Simulation summary

r2SCAN+U gives garnet-type Mn3Cr2Ge3O12 an onset of opposite-spin states below the top of the valence band of 1.67 eV and an onset of opposite-spin states above the bottom of the conduction band of 0.21 eV.
r2SCAN predicts that In (space group R-3m) has an In-5s N(EF) per eV per In atom of 0.13 and an In-5p N(EF) per eV per In atom of 0.32.
r2SCAN gives BaAu2Al2 (space group I4/mmm) a Vzz(Ba) of 2.29 ×10²¹ V/m², an asymmetry parameter η of the Ba EFG tensor of 0.00, a Ba quadrupolar coupling constant CQ (absolute value) of 13.1 MHz, a highest Ba NQR frequency of 6.53 MHz, a Vzz(Al) of -0.64 ×10²¹ V/m² and an asymmetry parameter η of the Al EFG tensor of 0.00.
r2SCAN+rVV10 predicts that triclinic C6H6CeNO8S (space group No. 2) has an onset of opposite-spin states below the top of the valence band of 2.64 eV and an onset of opposite-spin states above the bottom of the conduction band of 0.01 eV.
r2SCAN gives tetragonal HfNiPt (space group No. 129) a small-sphere absorption in water over the 400–700 nm range of 11 μm²/μm³ and a small-sphere absorption in water over the 700–1350 nm range of 3.7 μm²/μm³.
r2SCAN+U gives monoclinic Li2HgPuCl8 (space group No. 10) a m(Pu) of 3.86 μ_B.
r2SCAN+U predicts that rhombohedral Tl2InUI6 (space group No. 146) has an absolute value of the spin moment μS at the U site (SOC included) of 2.75 μ_B and a total ms (with SOC) of 2.90 μB per formula unit.
r2SCAN gives trigonal RbNaPdF6 (space group No. 149) a Bader partial charge averaged over Rb sites of 0.94 e, a Bader partial charge averaged over Na sites of 0.91 e, a Bader partial charge averaged over Pd sites of 1.89 e and a Bader partial charge averaged over F sites of -0.62 e.
r2SCAN predicts that Ba4Ag3Al (space group Pmm2) has an unscreened plasma frequency of 2.55 eV, an rms electron group velocity at EF of 3.76 ×10⁵ m/s, a ρλ of 30.4 ×10⁻¹⁶ Ω m², a minimum plasma frequency of 1.35 eV, a largest principal value of ωp of 2.99 eV and a resistivity × MFP along the best axis of 22.1 ×10⁻¹⁶ Ω m².
r2SCAN predicts that monoclinic AgZnF5 (space group No. 15) has a r2SCAN gap without SOC of 0.23 eV.
r2SCAN+rVV10 predicts that triclinic C28H18N4O4S4 (space group No. 2) has an electron effective mass m* of 3.10 mₑ.
r2SCAN shifted to the HSE06 gap gives Er2ZnS4 (space group Pnma) a zero-frequency electronic refractive index of 2.32, a high-frequency dielectric constant of 5.39, an index of refraction n for 589 nm light of 2.43, a long-wavelength birefringence of 0.012, a birefringence (λ = 589 nm) of 0.016 and an Abbe coefficient of 16.